Simulation summary

crystal & system & functional & remark & E(+/0) - E$_{VBM}$ [eV] & E(0/−) - E$_{VBM}$ [eV] \\
\hline
one Ag atom inserted into an a-C:H network containing 36% hydrogen & ensemble mean over amorphous models, lowest-energy site in each & r²SCAN+rVV10 on r²SCAN geometries & not checked against measurements; the glass is a bond-switching model; charge or spin leaves the guest in some cells; an electronic state is unsure & 1.02 & 2.02 \\